With HSE, we obtain for Tl₂BeGeTe₄ (space group I4̄2m) a calculated least direct gap of 0.79 eV and a calculated band gap with spin-orbit coupling of 0.58 eV.
With HSE, we obtain for tribarium silicate (space group I4/mcm) a calculated least direct gap of 5.00 eV.